compound; symmetry; case; experiment; theory; result
Ti4PdS8; C2/m; P substituting for S (site 1 of 3), 1 in 16; -; r2SCAN; "length of lattice vector a 11.74 Å; unit-cell parameter b 6.897 Å; unit cell dimension c 8.228 Å; average distance from the impurity site to the 4 nearest atoms 2.426 Å; relative change in volume per atom -0.071 %"
stannite-type copper cadmium tin sulfide; -; Fe incorporated on the Cu sublattice (Fe_Cu), 1 in 8; -; r2SCAN; "length of lattice vector a 5.586 Å; unit cell dimension c 10.93 Å; average distance from the impurity site to the 4 nearest atoms 2.319 Å; relative change in volume per atom 0.618 %"
InAlNSb; P3m1, no. 156; -; -; r2SCAN; "length of lattice vector a 3.914 Å; unit cell dimension c 6.521 Å"
SrMg₂AuGa; I4mm, no. 107; -; -; r2SCAN; "length of lattice vector a 4.498 Å; unit cell dimension c 11.81 Å; density ρ 5.600 g/cc; nearest-neighbor distance averaged over all atoms 2.827 Å; min. internuclear distance 2.585 Å"
In₃Ga₄AlSb₈; Pm, no. 6; Se incorporated on the Sb sublattice (Se_Sb) (site 1 of 8), 1 in 16; -; r2SCAN; "length of lattice vector a 7.733 Å; unit-cell parameter b 4.464 Å; unit cell dimension c 14.69 Å; average distance from the impurity site to the 4 nearest atoms 2.713 Å; relative change in volume per atom -0.053 %"
La₆IrCo; R3̄, no. 148; Ru incorporated on the Co sublattice (Ru_Co), 1 in 4; -; r2SCAN; "length of lattice vector a 6.904 Å; unit cell dimension c 20.03 Å; average distance from the impurity site to the 6 nearest atoms 2.833 Å; relative change in volume per atom 0.729 %"
ZnN₆; C2, no. 5; Cl incorporated on the Zn sublattice (Cl_Zn), 25% Cl; -; r2SCAN; "length of lattice vector a 11.53 Å; unit-cell parameter b 5.659 Å; unit cell dimension c 7.169 Å; relative change in volume per atom 5.887 %"
TiPtS₂Se₂; Pm, no. 6; Sb incorporated on the Se sublattice (Sb_Se) (next to 1 Pt and 2 Ti), 1 in 8; -; r2SCAN+rVV10; "length of lattice vector a 5.964 Å; unit-cell parameter b 3.502 Å; unit cell dimension c 5.978 Å; average distance from the impurity site to the 3 nearest atoms 2.857 Å; relative change in volume per atom 1.002 %"
Al4PAs3; Pm; -; -; r2SCAN; "length of lattice vector a 6.524 Å; unit-cell parameter b 3.969 Å; unit cell dimension c 6.873 Å"
Ta₃TeI₇; P6₃mc, no. 186; Br incorporated on the I sublattice (Br_I) (site 2 of 3), 1 in 28; -; r2SCAN+D3(BJ); "length of lattice vector a 7.614 Å; unit cell dimension c 14.03 Å; average distance from the impurity site to the 2 nearest atoms 2.564 Å; relative change in volume per atom -0.478 %"
Rb₂PdI₂Br₄; I4/mmm, no. 139; Te incorporated on the Br sublattice (Te_Br), 1 in 16; -; r2SCAN; "length of lattice vector a 8.423 Å; unit cell dimension c 8.935 Å; average nearest-neighbor distance at the doped site 2.591 Å; relative change in volume per atom 0.527 %"
lutetium scandate; P6₃/mmc, no. 194; -; -; HSE06; "length of lattice vector a 3.521 Å; unit cell dimension c 12.33 Å; density ρ 6.721 g/cc; nearest-neighbor distance averaged over all atoms 2.096 Å; min. internuclear distance 2.033 Å"
AuAg₄Al; Cmmm, no. 65; -; -; r2SCAN; "length of lattice vector a 3.919 Å; unit-cell parameter b 12.71 Å; unit cell dimension c 4.064 Å"
Pd₆NiAg; P4/mmm, no. 123; -; -; r2SCAN; "length of lattice vector a 3.909 Å; unit cell dimension c 7.724 Å"
Co₄Cu; R3̄m, no. 166; -; -; PBEsol; "length of lattice vector a 2.458 Å; unit cell dimension c 30.35 Å; density ρ 9.388 g/cc; nearest-neighbor distance averaged over all atoms 2.421 Å; min. internuclear distance 2.412 Å"
rock-salt scandium monoselenide; -; -; a = 5.398 Å (NaCl type, 298 K); PBEsol; length of lattice vector a 5.396 Å